## rhombohedral KPO$_{2}$NH (space group R$\bar{3}$, #148)
DFT-r2SCAN results
rms displacement along one axis at 0 K (K): 0.062 Å
rms displacement along one axis at 0 K (P): 0.045 Å
rms displacement along one axis at 0 K (O): 0.066 Å
rms displacement along one axis at 0 K (N): 0.057 Å
rms displacement along one axis at 0 K (H): 0.124 Å

## monoclinic Bi$_{2}$O(PO$_{4}$) (space group C2/c, #15)
DFT-r2SCAN results
highest phonon frequency: 1112 cm-1
highest longitudinal phonon frequency at gamma: 1112 cm-1
mean phonon frequency: 380 cm-1
Debye temperature of the mean phonon frequency: 729 K
widest phonon gap: 294 cm-1
zero point energy: 70.6 meV/atom

## triclinic GeAs$_{2}$O$_{7}$ (space group P$\bar{1}$, #2)
DFT-r2SCAN results
electron Frohlich coupling: 1.75
electron polaron binding: 127 meV
electron polaron mass: 0.63 m_e
hole Frohlich coupling: 6.31
mean longitudinal polar phonon: 71 meV

## triclinic C$_{4}$H$_{6}$FKN$_{2}$O$_{6}$S (space group P$\bar{1}$, #2), hole-type charge carriers
r2SCAN + SOC results
remark: The holes are so heavy that they may hop rather than move in bands, which the calculation assumes
Seebeck coefficient at 300 K (doping 1e+18 per cm³): 737 μV/K
Seebeck coefficient at 300 K (doping 1e+19 per cm³): 538 μV/K
Seebeck coefficient at 300 K (doping 1e+20 per cm³): 339 μV/K
Seebeck coefficient at 300 K (doping 1e+21 per cm³): 132 μV/K

## orthorhombic AgGaTeSe (space group I2$_{1}$2$_{1}$2$_{1}$, #24), hole-type charge carriers
r2SCAN + SOC results
remark: The undoped crystal's own electrons and holes change the coefficient by 10 μV/K or more up to 10¹⁸ per cm³ at 900 K, and the second set's often at heavier doping and lower temperature too. Those values hang on the gap, and on giving electrons and holes the same relaxation time. r2SCAN usually makes a gap too narrow. HSE06 gives these bands a gap of 1.18 eV
Seebeck coefficient at 300 K (doping 1e+18 per cm³): 414 μV/K
Seebeck coefficient at 300 K (doping 1e+19 per cm³): 240 μV/K
Seebeck coefficient at 300 K (doping 1e+20 per cm³): 121 μV/K
Seebeck coefficient at 300 K (doping 1e+21 per cm³): 46 μV/K

## orthorhombic copper germanate (space group Pmma, #51)
r2SCAN+rVV10 results
vibrational free energy (50 K): 72 meV/atom
vibrational free energy (100 K): 71 meV/atom
vibrational free energy (200 K): 61 meV/atom
vibrational free energy (298 K): 45 meV/atom
vibrational free energy (600 K): -40 meV/atom
vibrational free energy (1000 K): -207 meV/atom

## tetragonal Ag$_{4}$TeS$_{5}$ (space group I4/m, #87)
DFT-r2SCAN results
rms displacement along one axis at 298 K (Ag): 0.121 Å
rms displacement along one axis at 298 K (Te): 0.097 Å
rms displacement along one axis at 298 K (S): 0.135 Å

## PO2F (space group P212121)
r2SCAN+rVV10 and r2SCAN results
electron Frohlich coupling: 2.61
electron polaron binding: 168 meV
electron polaron mass: 0.98 m_e
hole Frohlich coupling: 7.78
mean longitudinal polar phonon: 62 meV